Calculated properties

formula  symmetry  case  theory  result
Ag₂CdPbS₂Se₂  Fmm2  -  DFT-LDA  DOS within ~0.2 eV of E_F 0.284 states/eV per atom
TiZrGe  I4/mmm  -  vdW-DF-C09  DOS within ~0.2 eV of E_F 0.663 states/eV per atom
Nb-Mo compound Nb₃Mo  Fm-3m  -  r²SCAN  DOS within ~0.2 eV of E_F 1.071 states/eV per atom; avg. Fermi velocity v_F 5.895 10⁵ m/s; direction-averaged ω_p 8.623 eV; direction-averaged ρλ 4.928 10⁻¹⁶ Ω m²
La-Pd-Al compound La₂PdAl₆  P-3m1  -  DFT-LDA  DOS within ~0.2 eV of E_F 0.599 states/eV per atom
SnWSSe₃  P3m1  on the lattice of TiWSSe3  SCAN  DOS within ~0.2 eV of E_F 0.211 states/eV per atom
Mg-Ga-Al compound MgGa₂Al₂  I4/mmm  -  r²SCAN  DOS within ~0.2 eV of E_F 0.265 states/eV per atom
Pd-Ni-Ga compound PdNiGa₂  P4/mmm  -  DFT-LDA  DOS within ~0.2 eV of E_F 0.446 states/eV per atom; avg. Fermi velocity v_F 6.427 10⁵ m/s
Cs₂NaCdF₆ (cesium sodium cadmium fluoride)  Fm-3m  +2.4% biaxial strain in the (001) plane  GGA-PBEsol  DOS within ~0.2 eV of E_F 0.866 states/eV per atom; strain energy per atom 3.923 meV per atom; avg. in-plane stress (+ = tension) 1.416 GPa